Calculated properties

the (311) Ir₃Cr surface [Pm-3m] (thickness t = 4.6 Å) was studied in PET-OMat-S (machine-learned potential), where its surface energy γ equals 2.82 J/m².
Within r2SCAN+rVV10, the (110) AlRu₂Nb surface [P4/mmm] (thickness t = 8.7 Å) is found to have a density of electronic states g(E) within roughly 0.2 eV on either side of the Fermi level of 0.498 states/eV per atom.
Within DFT (r2SCAN), the (001) Pd₂Co surface [I4/mmm] (thickness t = 5.5 Å) is found to have an average nearest-neighbour interatomic distance of 2.603 Å, a z_max − z_min of the slab's atomic positions of 3.528 Å and a minimum interatomic distance of 2.603 Å.
A neutral H interstitial in Ga7AlP8 [Pm] (32-atom cell, from the pure elements) was studied in DFT (PBEsol), where its E_form equals 1.80 eV.
PtNiNb [Pmmn] was studied in MS-PBEl, where its density of electronic states g(E) within roughly 0.4 eV on either side of the Fermi level equals 0.660 states/eV per atom.
ZrTiNbN3 [I4mm] was studied in DFT (PBEsol), where its bulk modulus equals 285 GPa.
The (010) surface of Si2CGe [Cm] (8.3 Å film) was studied in hybrid DFT (HSE06), where its calculated VBM–CBM gap equals 0.89 eV.
Within DFT (PBEsol), a slab cut parallel to the (110) plane of distrontium divanadate (thickness: approx. 12 Å, indexing: ordered cell, substitution: S for outermost O) is found to have an average nearest-neighbour interatomic distance of 1.857 Å, a thickness between the outermost atoms of 11.47 Å and a distance from a substituted site to the nearest host atom in the film of 2.173 Å.
Br_Se in SnHgCu₂Se₂Te₂ [C2] (1 out of 8) was studied in hybrid DFT (HSE06), where its density of electronic states g(E) within roughly 0.4 eV on either side of the Fermi level equals 0.097 states/eV per atom.
the (100) Cu₈BaP₄ surface [P-1] (thickness t = 10.1 Å) was studied in DFT (LDA) (remark: doubtful: it includes the strain energy of another functional's geometry), where its surface energy γ equals 1.39 J/m².
Within r2SCAN+rVV10, a neutral Cu-on-Fe antisite in Fe4Cu3CdO12 [Im-3] (40-atom cell, from the pure elements) (remark: doubtful: it includes the strain energy of another functional's geometry) is found to have an E_form of 2.64 eV.
Nb_Ti in AlAuMoTi [Pmmm] (1 out of 8) was studied in DFT (r2SCAN), where its substitution energy E_sub equals 0.52 eV.
Mn substituting for Zn in Cd3ZnS3Te [Cm] (1 in 4) was studied in r2SCANh, where its calculated largest gap near E_F equals 1.297 eV, its calculated energy gap between occupied and unoccupied states equals 1.297 eV, its total magnetic moment per cell equals 5 μB and its highest spin moment of any atom equals 4.473 μB.
Within HSE12, the (100) NiCo₃Mn₄ surface [I4/mmm] (thickness t = 8.0 Å) is found to have a density of electronic states g(E) within roughly 0.2 eV on either side of the Fermi level of 0.231 states/eV per atom, a spin polarization around the Fermi energy of -11.61 % and a highest spin moment of any atom of 4.037 μB.
P substituting for S in LiLuS2 [R-3m] (1 in 14) was studied in DFT (r2SCAN) (remark: doubtful), where its highest spin moment of any atom equals 0.510 μB.
Within DFT (r2SCAN), the (010) surface of Bi3SbSe6 [P21/m] (6.1 Å film) (remark: doubtful: the cells may differ in a second way, such as a distortion that only some of them made, so their differences needn't come from the stated change) is found to have an E_vac − E_CBM of 4.03 eV.
Within DFT (r2SCAN), Zn₂PdMg₄ [R-3m] is found to have a V/N of 18.5 A^3/atom.
Within WC, Au_Si in Cr3Si-type trimolybdenum silicide (1 out of 8) is found to have a density of electronic states g(E) within roughly 0.4 eV on either side of the Fermi level of 0.489 states/eV per atom.
the (001) MnScGe surface [P4/nmm] (thickness t = 13.4 Å) was studied in PET-OMat-S (machine-learned potential), where its surface energy γ equals 0.72 J/m².
Within DFT (PBEsol), neutral V_Ta (site 1 of 3) in Al₂Ta₃Zr₃C₄ [P3m1] (pure-element reservoirs, 36-atom supercell) is found to have an E_form of 4.32 eV.
Within PET-OMAD-S (machine-learned potential), Ta_Nb in a sheet of Sn₃NbS₈ (1 out of 4) is found to have a substitution energy E_sub of -0.29 eV.
Within PBEsol+SOC, NpAsSe [P4/nmm] is found to have a density of electronic states g(E) within roughly 0.4 eV on either side of the Fermi level of 1.700 states/eV per atom, a highest spin moment of any atom of 3.148 μB and a largest magnitude of the atomic orbital moment μ_L of 2.904 μB.
the (010) Pd₂Nb surface [Immm] (thickness t = 7.8 Å) was studied in DFT (r2SCAN), where its density of electronic states g(E) within roughly 0.2 eV on either side of the Fermi level equals 0.812 states/eV per atom.
Within r2SCAN+rVV10, Mo2O2I7Cl [P1] is found to have a volumetric mass density of 5.335 g/cm³, an average nearest-neighbour interatomic distance of 2.397 Å, a length of lattice vector a of 7.123 Å, a b lattice parameter of 7.172 Å, a unit-cell edge length c of 7.525 Å and an avg. NN distance (Cl) of 2.332 Å.
the (110) AlCu₂Ta surface [P4mm] (thickness t = 8.0 Å) was studied in hybrid DFT (HSE06), where its density of electronic states g(E) within roughly 0.2 eV on either side of the Fermi level equals 0.412 states/eV per atom.
Y3InIr4O14 [R-3m] was studied in AM05 (remark: doubtful: it includes the strain energy of another functional's geometry), where its formation energy referenced to the Fd-3m phases of Y₂Ir₂O₇ and In₂Ir₂O₇ equals -2.523 meV/atom.
Within DFT (PBEsol), the (100) MnSr₂O₃F surface [P4/nmm] (thickness t = 5.7 Å) (remark: not the ground state) is found to have a density of electronic states g(E) within roughly 0.2 eV on either side of the Fermi level of 0.127 states/eV per atom, a spin polarization around the Fermi energy of 100 % and a highest spin moment of any atom of 3.304 μB.
Within r2SCAN+SOC, AgSrTeF [P4/nmm] is found to have a formation energy per atom of -2.15 eV/atom.
the (100) Ag₂Au surface [Immm] (thickness t = 5.7 Å) was studied in DFT (r2SCAN), where its average nearest-neighbour interatomic distance equals 2.806 Å, its z_max − z_min of the slab's atomic positions equals 4.171 Å and its minimum interatomic distance equals 2.804 Å.
Neutral V_Ti (4-fold site) in Ti₆GeSi₂ [P31m] (54-atom supercell) was studied in DFT (r2SCAN), where its density of electronic states g(E) within roughly 0.4 eV on either side of the Fermi level equals 0.695 states/eV per atom.
A neutral Fe vacancy (next to 4 Al and 10 Fe) in Fe7Al2 [P-3m1] (36-atom cell) was studied in HISS, where its density of electronic states g(E) within roughly 0.4 eV on either side of the Fermi level equals 0.274 states/eV per atom, its spin polarization around the Fermi energy equals -12.61 %, its total magnetic moment per cell equals 72.77 μB and its highest spin moment of any atom equals 3.053 μB.
Within PET-OMat-S (machine-learned potential), Co_Ni in Ni₄PtMo [F-43m] (1 out of 16) is found to have a substitution energy E_sub of 0.19 eV.